DFT results

At the r2SCAN with semicore states level, an O atom (bonded to 1 Ga and 2 Zn at 1.82 to 1.89 Å) in non-crystalline In–Ga–Zn oxide with [In]:[Ga]:[Zn] = 1:1:4 (pristine, quenched model 4) (remark: such values missed their lab check; a learned potential made the glass) shows a quadrupole coupling C_Q of ¹⁷O of 4.37 MHz.
At the r2SCAN with semicore states level, an O atom (bonded to 2 In, 1 Ga and 1 Zn at 1.92 to 2.21 Å) in amorphous In-Ga-Zn oxide (In:Ga:Zn = 3:1:1) (defect-free, quenched sample 2) (remark: such values missed their lab check; a learned potential made the glass) shows a quadrupole coupling C_Q of ¹⁷O of -2.30 MHz.
At the LAK on r2SCAN geometries level, an O atom (bonded to 1 In, 1 Ga and 1 Zn; 3.28 Å from the defect) at interstitial H (charge -1; as H on metal; nearest metals In at 1.8 Å, Zn at 2.7 Å, Zn at 2.7 Å, Ga at 2.9 Å and Ga at 3.3 Å) in low-density amorphous InGaZnO4 (5.24 g/cm³) (remark: such values missed their lab check; a learned potential made the glass; usually not the lowest form at this charge) shows a quadrupole coupling C_Q of ¹⁷O of 4.70 MHz.
According to HSE06 on r2SCAN geometries, an O atom (bonded to 3 Ga at 1.81 to 1.90 Å) in non-crystalline In–Ga–Zn oxide with [In]:[Ga]:[Zn] = 1:4:1 (pristine, quenched model 2) (remark: such values missed their lab check; a learned potential made the glass) has a quadrupole coupling C_Q of ¹⁷O of 5.69 MHz.
According to r²SCAN, an O atom (bonded to 4 Zn at 1.93 to 2.02 Å) in gallium zinc oxide (amorphous, 1 Ga per 2 Zn) (pristine, quenched model 2) (remark: such values missed their lab check; a learned potential made the glass) has a quadrupole coupling C_Q of ¹⁷O of -2.51 MHz and a field-gradient asymmetry η of 0.76.
According to HSE06 on r2SCAN geometries, an O atom (bonded to 2 In and 2 Zn; 3.68 Å from the defect) at an O vacancy (charge 0; the missing O was bonded to 1 In and 3 Zn; nearest metals Zn at 1.7 Å, Zn at 1.8 Å, Zn at 2.1 Å, In at 2.2 Å and Zn at 2.9 Å) in indium zinc oxide (amorphous, 1 In per 5 Zn) (remark: such values missed their lab check; a learned potential made the glass; it may ionize in a larger cell) has a quadrupole coupling C_Q of ¹⁷O of -3.40 MHz.
At the LAK on r2SCAN geometries level, an O atom (bonded to 1 In and 2 Ga; 3.73 Å from the defect) at interstitial H (charge -1; as a hydroxyl; nearest metals In at 2.6 Å, Ga at 2.7 Å, In at 2.8 Å, In at 2.9 Å and In at 2.9 Å) in amorphous In-Ga-Zn oxide (In:Ga:Zn = 2:2:1) (remark: such values missed their lab check; a learned potential made the glass; the structure isn't a minimum in HSE06; metals trap two of the electrons, and in HSE06 such forms are almost never as stable as charge +1; includes a lasting rearrangement of the glass) shows a quadrupole coupling C_Q of ¹⁷O of -2.63 MHz.
According to r²SCAN, an O atom (bonded to 3 In and 1 Ga; 2.48 Å from the defect) at interstitial H (charge -1; as H on metal; nearest metals Ga at 1.8 Å, In at 1.8 Å, Zn at 2.9 Å, In at 3.0 Å and In at 3.3 Å) in amorphous In-Ga-Zn oxide (In:Ga:Zn = 3:1:2) (remark: such values missed their lab check; a learned potential made the glass; usually not the lowest form at this charge) has a quadrupole coupling C_Q of ¹⁷O of -2.34 MHz and a field-gradient asymmetry η of 0.35.
At the HSE06 on r2SCAN geometries level, an O atom (bonded to 2 In and 2 Zn; 2.77 Å from the defect) at interstitial H (charge +1; as a hydroxyl; nearest metals Zn at 2.5 Å, Zn at 2.6 Å, Zn at 2.6 Å, Zn at 2.9 Å and Zn at 3.0 Å) in non-crystalline In–Ga–Zn oxide with [In]:[Ga]:[Zn] = 1:1:2 (remark: such values missed their lab check; a learned potential made the glass; includes a lasting rearrangement of the glass) shows a quadrupole coupling C_Q of ¹⁷O of -3.44 MHz.
At the HSE06 on r2SCAN geometries level, an O atom (bonded to 4 Zn; 2.89 Å from the defect) at an O vacancy holding one H (charge -1; as H on metal; the missing O was bonded to 4 Zn; nearest metals Zn at 1.7 Å, Zn at 2.1 Å, Zn at 2.2 Å, Zn at 2.7 Å and Ga at 3.1 Å) in gallium zinc oxide (amorphous, 1 Ga per 5 Zn) (remark: such values missed their lab check; a learned potential made the glass; it may ionize in a larger cell; metals trap two of the electrons, and in HSE06 such forms are almost never as stable as charge +1) shows a quadrupole coupling C_Q of ¹⁷O of 2.75 MHz.
According to LAK on r2SCAN geometries, an O atom (bonded to 3 In and 1 Ga; 2.72 Å from the defect) at an O vacancy (charge 0; the missing O was bonded to 1 In and 2 Ga; nearest metals Ga at 1.6 Å, Ga at 1.6 Å, In at 2.1 Å, Zn at 3.2 Å and In at 3.2 Å) in non-crystalline In–Ga–Zn oxide with [In]:[Ga]:[Zn] = 2:1:1 (remark: such values missed their lab check; a learned potential made the glass) has a quadrupole coupling C_Q of ¹⁷O of -2.33 MHz.
At the r²SCAN level, an O atom (bonded to 2 Ga and 2 Zn; 3.00 Å from the defect) at an O vacancy holding one H (charge -1; as H on metal; the missing O was bonded to 1 Ga and 3 Zn; nearest metals Ga at 1.5 Å, Zn at 1.7 Å, Zn at 1.8 Å, Zn at 2.0 Å and Ga at 3.3 Å) in gallium zinc oxide (amorphous, 1 Ga per 1 Zn) (remark: such values missed their lab check; a learned potential made the glass; metals trap two of the electrons, and in HSE06 such forms are almost never as stable as charge +1) shows a quadrupole coupling C_Q of ¹⁷O of -2.77 MHz and a field-gradient asymmetry η of 0.49.